{"compound": "SnAuCu2Se4", "space_group": "I-42m, No. 121", "method": "r2SCAN meta-GGA", "number of electrons in occupied 5p states per Sn atom": 2.0, "number of electrons in occupied 4p states per Se atom": 4.6, "mean energy of the filled selenium 4p states measured from the Fermi level [eV]": -3.52}
{"compound": "PtFeBa2O6", "space_group": "Fm-3m, No. 225", "method": "r²SCAN+U", "number of electrons in occupied 5p states per Ba atom": 5.9, "mean energy of the filled barium 5p states measured from the Fermi level [eV]": -10.65, "number of electrons in occupied 3d states per Fe atom": 5.7, "mean energy of the filled iron 3d states measured from the Fermi level [eV]": -6.08, "number of electrons in occupied 5d states per Pt atom": 7.4, "mean energy of the filled platinum 5d states measured from the Fermi level [eV]": -4.56}
{"compound": "Sc5TiPd6", "space_group": "Immm", "method": "r2SCAN meta-GGA", "number of electrons in occupied 3d states per Sc atom": 1.7, "mean energy of the filled scandium 3d states measured from the Fermi level [eV]": -2.48, "number of electrons in occupied 3d states per Ti atom": 2.7, "mean energy of the filled titanium 3d states measured from the Fermi level [eV]": -2.21, "number of electrons in occupied 4d states per Pd atom": 9.3, "mean energy of the filled palladium 4d states measured from the Fermi level [eV]": -3.78}
{"compound": "Zn2Rh2Sr", "space_group": "I4/mmm, No. 139", "method": "r2SCAN meta-GGA", "number of electrons in occupied 4d states per Rh atom": 8.8, "mean energy of the filled rhodium 4d states measured from the Fermi level [eV]": -2.00, "number of electrons in occupied 3d states per Zn atom": 10, "mean energy of the filled zinc 3d states measured from the Fermi level [eV]": -6.94}
{"compound": "Ga9Sr5", "space_group": "Cmcm, No. 63", "method": "r2SCAN meta-GGA", "number of electrons in occupied 4s states per Ga atom": 1.2, "mean energy of the filled gallium 4s states measured from the Fermi level [eV]": -6.28, "number of electrons in occupied 4p states per Ga atom": 2.5, "mean energy of the filled gallium 4p states measured from the Fermi level [eV]": -2.38}
{"compound": "InTi4GeC2", "space_group": "P-6m2, No. 187", "method": "r2SCAN meta-GGA", "number of electrons in occupied 3d states per Ti atom": 2.8, "mean energy of the filled titanium 3d states measured from the Fermi level [eV]": -2.50, "number of electrons in occupied 5s states per In atom": 1.2, "mean energy of the filled indium 5s states measured from the Fermi level [eV]": -5.57, "number of electrons in occupied 5p states per In atom": 2.3, "mean energy of the filled indium 5p states measured from the Fermi level [eV]": -2.97}
{"compound": "BaYbCN2Cl2", "space_group": "Cm, No. 8", "method": "r2SCAN meta-GGA", "number of electrons in occupied 2p states per C atom": 1.9, "normalized first moment of the occupied C 2p projected density of states about the VBM [eV]": -8.04, "number of electrons in occupied 2p states per N atom": 4.0, "normalized first moment of the occupied N 2p projected density of states about the VBM [eV]": -6.24, "number of electrons in occupied 3p states per Cl atom": 5.6, "normalized first moment of the occupied Cl 3p projected density of states about the VBM [eV]": -6.10}
{"compound": "CoLa2", "space_group": "P-1, No. 2", "method": "r2SCAN meta-GGA", "number of electrons in occupied 5d states per La atom": 2.3, "mean energy of the filled lanthanum 5d states measured from the Fermi level [eV]": -1.53, "number of electrons in occupied 4f states per La atom": 0.2, "mean energy of the filled lanthanum 4f states measured from the Fermi level [eV]": -1.39, "number of electrons in occupied 3d states per Co atom": 7.9, "mean energy of the filled cobalt 3d states measured from the Fermi level [eV]": -1.71}
{"compound": "Rh4Hf3Mg", "space_group": "R-3m, No. 166", "method": "r2SCAN meta-GGA", "number of electrons in occupied 5d states per Hf atom": 2.9, "mean energy of the filled hafnium 5d states measured from the Fermi level [eV]": -3.41, "number of electrons in occupied 4d states per Rh atom": 8.4, "mean energy of the filled rhodium 4d states measured from the Fermi level [eV]": -3.33}
{"compound": "CoNi2Sn4", "space_group": "C2/m", "method": "r2SCAN meta-GGA", "number of electrons in occupied 5p states per Sn atom": 2.7, "mean energy of the filled tin 5p states measured from the Fermi level [eV]": -3.59}
{"compound": "C10H8CdCl2I2N2", "space_group": "P2_1/c, No. 14", "method": "r²SCAN+rVV10", "number of electrons in occupied 2p states per N atom": 3.6, "normalized first moment of the occupied N 2p projected density of states about the VBM [eV]": -4.91, "number of electrons in occupied 1s states per H atom": 0.7, "normalized first moment of the occupied H 1s projected density of states about the VBM [eV]": -6.71, "number of electrons in occupied 4d states per Cd atom": 10, "normalized first moment of the occupied Cd 4d projected density of states about the VBM [eV]": -7.58}
{"compound": "ZrNb2Al4", "space_group": "I4/mmm", "method": "r2SCAN meta-GGA", "number of electrons in occupied 4d states per Zr atom": 3.0, "mean energy of the filled zirconium 4d states measured from the Fermi level [eV]": -1.75, "number of electrons in occupied 4d states per Nb atom": 4.4, "mean energy of the filled niobium 4d states measured from the Fermi level [eV]": -2.16, "number of electrons in occupied 3p states per Al atom": 2.2, "mean energy of the filled aluminum 3p states measured from the Fermi level [eV]": -3.03}
{"compound": "Ti4NiSi4", "space_group": "Pnma", "method": "r2SCAN meta-GGA", "number of electrons in occupied 3d states per Ti atom": 3.0, "mean energy of the filled titanium 3d states measured from the Fermi level [eV]": -1.95, "number of electrons in occupied 3d states per Ni atom": 8.9, "mean energy of the filled nickel 3d states measured from the Fermi level [eV]": -2.84, "number of electrons in occupied 3p states per Si atom": 3.1, "mean energy of the filled silicon 3p states measured from the Fermi level [eV]": -3.80}
{"compound": "Bi(HSeO3)(SeO3)", "space_group": "Cmc21", "method": "r²SCAN+rVV10", "number of electrons in occupied 4p states per Se atom": 2.1, "normalized first moment of the occupied Se 4p projected density of states about the VBM [eV]": -4.68, "number of electrons in occupied 2p states per O atom": 4.9, "normalized first moment of the occupied O 2p projected density of states about the VBM [eV]": -2.73}
{"compound": "elpasolite caesium silver bismuth chloride", "method": "r²SCAN+rVV10", "number of electrons in occupied 5p states per Cs atom": 6.0, "normalized first moment of the occupied Cs 5p projected density of states about the VBM [eV]": -7.73, "number of electrons in occupied 4d states per Ag atom": 9.9, "normalized first moment of the occupied Ag 4d projected density of states about the VBM [eV]": -2.47, "number of electrons in occupied 6s states per Bi atom": 2.0, "normalized first moment of the occupied Bi 6s projected density of states about the VBM [eV]": -9.95}
{"compound": "BiSnIn4", "space_group": "Pmmn, No. 59", "method": "r2SCAN meta-GGA", "number of electrons in occupied 5p states per Sn atom": 2.4, "mean energy of the filled tin 5p states measured from the Fermi level [eV]": -2.80, "number of electrons in occupied 6s states per Bi atom": 1.8, "mean energy of the filled bismuth 6s states measured from the Fermi level [eV]": -10.68, "number of electrons in occupied 6p states per Bi atom": 3.1, "mean energy of the filled bismuth 6p states measured from the Fermi level [eV]": -2.71}
{"compound": "ZnBa2S3", "space_group": "Pnma, No. 62", "method": "r²SCAN+rVV10", "number of electrons in occupied 5p states per Ba atom": 6.0, "normalized first moment of the occupied Ba 5p projected density of states about the VBM [eV]": -11.83, "number of electrons in occupied 3d states per Zn atom": 10, "normalized first moment of the occupied Zn 3d projected density of states about the VBM [eV]": -6.05, "number of electrons in occupied 3p states per S atom": 5.4, "normalized first moment of the occupied S 3p projected density of states about the VBM [eV]": -1.46}
{"compound": "SrMn3B4O12", "space_group": "C2, No. 5", "method": "r²SCAN+U", "number of electrons in occupied 3d states per Mn atom": 4.8, "normalized first moment of the occupied Mn 3d projected density of states about the VBM [eV]": -4.68, "number of electrons in occupied 2p states per B atom": 1.0, "normalized first moment of the occupied B 2p projected density of states about the VBM [eV]": -6.02, "number of electrons in occupied 2p states per O atom": 5.0, "normalized first moment of the occupied O 2p projected density of states about the VBM [eV]": -4.46}
{"compound": "Mg2Cu5Zn", "space_group": "P4/mmm", "method": "r2SCAN meta-GGA", "number of electrons in occupied 3d states per Cu atom": 9.8, "mean energy of the filled copper 3d states measured from the Fermi level [eV]": -3.16, "number of electrons in occupied 3d states per Zn atom": 10, "mean energy of the filled zinc 3d states measured from the Fermi level [eV]": -7.52}
{"compound": "InAu2Ti2", "space_group": "P4/mbm, No. 127", "method": "r2SCAN meta-GGA", "number of electrons in occupied 3d states per Ti atom": 2.9, "mean energy of the filled titanium 3d states measured from the Fermi level [eV]": -2.02, "number of electrons in occupied 5d states per Au atom": 9.5, "mean energy of the filled gold 5d states measured from the Fermi level [eV]": -5.72, "number of electrons in occupied 5s states per In atom": 1.2, "mean energy of the filled indium 5s states measured from the Fermi level [eV]": -6.30}
{"compound": "GaTi6As2", "space_group": "P-62m, No. 189", "method": "r2SCAN meta-GGA", "number of electrons in occupied 4s states per As atom": 1.5, "mean energy of the filled arsenic 4s states measured from the Fermi level [eV]": -11.97, "number of electrons in occupied 4p states per As atom": 3.9, "mean energy of the filled arsenic 4p states measured from the Fermi level [eV]": -4.10}
{"compound": "AgPtSr4", "space_group": "C2/c, No. 15", "method": "r2SCAN meta-GGA", "number of electrons in occupied 5d states per Pt atom": 9.6, "mean energy of the filled platinum 5d states measured from the Fermi level [eV]": -2.99, "number of electrons in occupied 4d states per Ag atom": 9.9, "mean energy of the filled silver 4d states measured from the Fermi level [eV]": -4.97}
{"compound": "Mo5W2V5", "space_group": "C2/m, No. 12", "method": "r2SCAN meta-GGA", "number of electrons in occupied 3d states per V atom": 3.9, "mean energy of the filled vanadium 3d states measured from the Fermi level [eV]": -1.58, "number of electrons in occupied 5d states per W atom": 5.0, "mean energy of the filled tungsten 5d states measured from the Fermi level [eV]": -2.40, "number of electrons in occupied 4d states per Mo atom": 5.3, "mean energy of the filled molybdenum 4d states measured from the Fermi level [eV]": -2.48}
{"compound": "RhInLi2O4", "space_group": "P2/m, No. 10", "method": "r2SCAN meta-GGA", "number of electrons in occupied 5s states per In atom": 0.6, "normalized first moment of the occupied In 5s projected density of states about the VBM [eV]": -6.05, "number of electrons in occupied 5p states per In atom": 0.7, "normalized first moment of the occupied In 5p projected density of states about the VBM [eV]": -4.92, "number of electrons in occupied 4d states per Rh atom": 7.4, "normalized first moment of the occupied Rh 4d projected density of states about the VBM [eV]": -2.26}
{"compound": "CsTl2SbCl6", "space_group": "R3", "method": "r²SCAN+rVV10", "number of electrons in occupied 5p states per Cs atom": 6.0, "normalized first moment of the occupied Cs 5p projected density of states about the VBM [eV]": -6.97, "number of electrons in occupied 6s states per Tl atom": 2.0, "normalized first moment of the occupied Tl 6s projected density of states about the VBM [eV]": -3.36, "number of electrons in occupied 6p states per Tl atom": 0.7, "number of electrons in occupied 5s states per Sb atom": 1.9}
{"compound": "SnRbI2Br", "space_group": "P2_1/m, No. 11", "method": "r²SCAN+rVV10", "number of electrons in occupied 4p states per Rb atom": 6.0, "normalized first moment of the occupied Rb 4p projected density of states about the VBM [eV]": -10.36, "number of electrons in occupied 5s states per Sn atom": 1.9, "normalized first moment of the occupied Sn 5s projected density of states about the VBM [eV]": -5.25, "number of electrons in occupied 5p states per Sn atom": 1.7, "number of electrons in occupied 5p states per I atom": 5.4}
{"compound": "Ni2YLaP2", "space_group": "P-3m1, No. 164", "method": "r2SCAN meta-GGA", "number of electrons in occupied 3p states per P atom": 3.9, "mean energy of the filled phosphorus 3p states measured from the Fermi level [eV]": -3.75}
{"compound": "Cr4AlZnS8", "space_group": "F-43m, No. 216", "method": "r2SCAN meta-GGA", "number of electrons in occupied 3d states per Zn atom": 10, "mean energy of the filled zinc 3d states measured from the Fermi level [eV]": -8.25, "number of electrons in occupied 3p states per Al atom": 1.6, "number of electrons in occupied 3d states per Cr atom": 4.7, "mean energy of the filled chromium 3d states measured from the Fermi level [eV]": -3.54, "number of electrons in occupied 3p states per S atom": 4.8}
{"compound": "Ba3SbO6", "space_group": "P2_1/c, No. 14", "method": "r2SCAN meta-GGA", "number of electrons in occupied 2p states per O atom": 5.2, "mean energy of the filled oxygen 2p states measured from the Fermi level [eV]": -1.48}
{"compound": "ZnPt2ScCa", "space_group": "I-4m2, No. 119", "method": "r2SCAN meta-GGA", "number of electrons in occupied 3d states per Sc atom": 1.9, "mean energy of the filled scandium 3d states measured from the Fermi level [eV]": -2.67, "number of electrons in occupied 5d states per Pt atom": 9.2, "mean energy of the filled platinum 5d states measured from the Fermi level [eV]": -3.48, "number of electrons in occupied 3d states per Zn atom": 10, "mean energy of the filled zinc 3d states measured from the Fermi level [eV]": -7.29}
{"compound": "La2Pd4GaAl", "space_group": "P-3m1", "method": "r2SCAN meta-GGA", "number of electrons in occupied 5d states per La atom": 2.0, "mean energy of the filled lanthanum 5d states measured from the Fermi level [eV]": -2.54, "number of electrons in occupied 4f states per La atom": 0.2, "mean energy of the filled lanthanum 4f states measured from the Fermi level [eV]": -2.37, "number of electrons in occupied 4d states per Pd atom": 9.3, "mean energy of the filled palladium 4d states measured from the Fermi level [eV]": -3.47}
{"compound": "AgTe2", "space_group": "Pnnm, No. 58", "method": "r²SCAN+rVV10", "number of electrons in occupied 4d states per Ag atom": 9.8, "mean energy of the filled silver 4d states measured from the Fermi level [eV]": -4.60, "number of electrons in occupied 5s states per Te atom": 1.9, "mean energy of the filled tellurium 5s states measured from the Fermi level [eV]": -11.52, "number of electrons in occupied 5p states per Te atom": 4.3, "mean energy of the filled tellurium 5p states measured from the Fermi level [eV]": -3.09}